Calculated properties

## ordered Hf0.75Ti0.25GaSb (I4mm)
OFR2 results
volume: 20.3 Å³/atom